At the DD-PBE0 level, N on O's site in amorphous InGaZnO4 of low density (4.75 g/cm³) (at an O site originally bonded to Zn at 1.95 Å, Zn at 2.00 Å, Zn at 2.05 Å, In at 2.06 Å) (remark: a learned potential made the glass; not checked against measurements, and a related check on crystals missed; one site in one model) shows a transition level below conduction band (+1/-1) of 1.44 eV and a transition level above valence band (+1/-1) of 2.70 eV.